DFT results

When Ta2IrSe6 [C2/m] is calculated with r²SCAN+rVV10, the average Ir Bader charge is 0.08 e, the average Ta Bader charge is 1.83 e and the average Se Bader charge is -0.62 e. We ran DFT-r2SCAN on Ac4TiO4Se4 [C2/m] and found that its electron effective mass along [010] is 0.33 m_0 and its CB effective mass me* at 12° from the a* direction is 26 m_0.